DFT results

According to r2SCAN ΔSCF on r2SCAN+rVV10 geometries, an N atom (in NH3, which has no bond to the surface; bonded to 3 H; accepting an H bond from N, donating an H bond to N) of reacted NH2 (turned into NH3 (with H from the slab, with no bond to the surface)) on TiN(111), with a full layer of NH in the places of the next N (coverage 1.08 per nm²) (remark: not checked against measurements; an idealized termination; other products may be lower; a charge-transfer final state, so the main line may lie higher) has a shift in N 1s core ionisation energy (binding energy plus adsorbate-free surface work function) relative to nitrogen attached to 3 H in NH₃ gas of -3.21 eV and a final-state (FS) term of the N 1s CLS (ref. N bound to 3 H in NH₃ gas, adsorbate-free surface WF added) of -2.40 eV.